First-principles data

Q: What does r2SCAN give for Mo₂Ca₃O₇ (Cmc2₁)?
A: The bulk elastic modulus is 157 GPa.

Task: estimate the PBEsol result for Mg₂LaP₂ (101̄1) (P3̄m1).
Answer: WF 2.5 eV

Task: estimate the r2SCAN result for In₂Na₂GeS₆ (Cc).
Answer: magnetic moment per atom 0.0 μB per atom

Q: What does HSE06 give for terbium scandate (Pnma)?
A: The ρ is 6.81 g/cm³ and the energy above the convex hull of competing phases is 19 meV atom⁻¹.

Task: estimate the r2SCAN result for Al₃CuY₃Si₂ (P6̄2m).
Answer: E_form -0.7 eV per atom

Q: What does r2SCAN, from the optical spectrum give for Ti₄CoS₈ (C2/m)?
A: The Drude plasma frequency is 2.06 eV.

Task: estimate the r2SCAN+rVV10 result for ordered In₀.₅Al₀.₅Sb (I4̄2d).
Answer: shear modulus G 27 GPa and E 69 GPa

Task: estimate the r2SCAN result for CoTbB (P4/nmm).
Answer: E_form -0.5 eV per atom

Q: What does r2SCAN give for ZnAu₂Li₆ (R3̄m)?
A: The mean atomic volume is 15 Å3/atom.

Task: estimate the r2SCAN result for ordered Hf₀.₇₅Zr₀.₂₅N (P6̄m2).
Answer: magnetic moment per atom 0.0 μB per atom

Task: estimate the vdW-DF-cx result for silicon ditelluride (P3̄m1).
Answer: magnetic moment per atom 0.0 μB per atom

Task: estimate the HSE06 with spin-orbit coupling where it matters, over all directions result for K2Zn3SiAs4 (C222).
Answer: me* 0.26 m₀

Task: estimate the r2SCAN result for Y2Ni3 (Cmce).
Answer: bulk elastic modulus 106 GPa

Task: estimate the Meep, on r2SCAN with the gap of VASP's r2SCAN+rVV10 result for CrGaSe₃ (Pnma) (gap: own, wavelength: 365, period: 100, width: 30, height: 150).
Answer: wire-grid PER at 365 nm 18.3 dB and wire-grid transmittance T at λ = 365 nm 71 %

Q: What does r2SCAN give for Gd3Sc5O12 (Ia-3d)?
A: The 4-phonon to total scattering rate ratio for heat-carrying modes (phonon BTE, r2SCAN, 300 K) is 5.1 %.

Q: What does Eliashberg theory (on r2SCAN's linear response, with PBEsol's spin-orbit correction) give for Sc₄AsTe₃ (P3̄m1) (spin-orbit: if heavy)?
A: The superconducting Tc within the isotropic approximation to Eliashberg theory is 0.0 K, the r2SCAN superconducting critical temperature from the anisotropic Eliashberg equations with any spin–orbit coupling (SOC) correction applied is 0.0 K, the electron-phonon mass enhancement parameter λ is 0.25, the Allen-Dynes logarithmic average frequency ωln (r2SCAN, any SOC correction included) is 17.0 meV, the electronic heat capacity coefficient calculated with r2SCAN, after any correction for spin-orbit interaction is 12.07 mJ/(mol K²) and the λ⟨ω²⟩ (r2SCAN, with any SOC correction) is 100 meV².

Task: estimate the HSE06 result for MgZn7O8 (P3m1).
Answer: E_form -1.7 eV per atom

Q: What does r2SCAN+rVV10 with independent particles and HSE06's gap, where absorption reaches 1 per μm give for alpha-SnSe (Pnma) (gap: HSE06, wavelength: 589, thickness: 500) (remark: by direct transitions alone, 0.36 eV above the indirect gap)?
A: The E(α = 1 μm⁻¹) is 1.40 eV.

Q: What does r2SCAN+rVV10 give for ordered Mg₀.₅Cd₀.₅Se (I4̄2d)?
A: The ρ is 4.51 g/cm³, the energy above the convex hull of competing phases is 11 meV atom⁻¹ and the atomisation energy per atom is 3.22 eV per atom.

Task: estimate the HSE06 result for Cu3In2GaSe6 (C2).
Answer: mean atomic volume 24 Å3/atom

Q: What does r2SCAN give for Ni₂LuO₄ (Fd3̄m)?
A: The 633 nm reflectivity contrast between light polarizations is 0 points and the CIELAB a* − b* is 1.6.

Task: estimate the r2SCAN+rVV10 result for B₂S₂O₉ (C2).
Answer: mean atomic volume 10 Å3/atom

Q: What does r2SCAN give for ordered SnSe₀.₅S₀.₅ (P2₁/m)?
A: The E_form is -0.4 eV per atom.

Q: What does r2SCAN give for Zr₅In₂N₃ (R3̄m)?
A: The E_form is -1.4 eV per atom.

Task: estimate the r2SCAN+rVV10 result for AlPbIO₆ (P312).
Answer: ρ 6.34 g/cm³, energy above the convex hull of competing phases -35 meV atom⁻¹ and atomisation energy per atom 4.30 eV per atom

Task: estimate the r2SCAN+rVV10 result for TlSnP (P63mc).
Answer: magnetic moment per atom 0.0 μB per atom

Q: What does r2SCAN give for Nb2CoGa3 (P63/mmc)?
A: The ρ is 8.63 g/cm³, the energy above the convex hull of competing phases is -11 meV atom⁻¹, the atomisation energy per atom is 4.74 eV per atom and the density of states at the Fermi level is 0.44 per eV per atom.

Task: estimate the first-order quasi-harmonic phonons in HSE06 (with r2SCAN's k-mesh correction) result for Cu₄Zr₃Si₄ (Immm).
Answer: HSE06 equilibrium volume at 300 K with phonon contributions 15.10 Å3/atom and degree of cancellation of the positive part of the thermal expansion by negative-γ phonon modes at 300 K with the HSE06 hybrid functional 0.00 %

Task: estimate the r2SCAN result for the (110) surface of BiScO4 (P2/c).
Answer: surface energy 1.0 J/m2

Task: estimate the r2SCAN+rVV10 result for Sr₃SbBr₃ (Pm3̄m).
Answer: κL along a at 300 K (BTE, r2SCAN) 1.99 W m⁻¹ K⁻¹, κL along b at 300 K (r2SCAN, phonon BTE) 1.99 W m⁻¹ K⁻¹, c-axis lattice thermal conductivity at 300 K from the Boltzmann transport equation with r2SCAN 1.99 W m⁻¹ K⁻¹, phonon mean free path at 50% cumulative lattice thermal conductivity at 300 K (BTE, r2SCAN) 8.2 nm, r2SCAN-BTE orientationally averaged lattice thermal conductivity at 300 K in the isotopically pure limit 2.00 W m⁻¹ K⁻¹ and 4-phonon to total scattering rate ratio for heat-carrying modes (phonon BTE, r2SCAN, 300 K) 28.4 %

Task: estimate the r2SCAN result for V₂Ti₃Ge₃ (0001) (P6₃/mcm).
Answer: WF 3.7 eV

Task: estimate the r2SCAN result for CdAgSeF (110) (Pmma).
Answer: VBM depth below vacuum 5.9 eV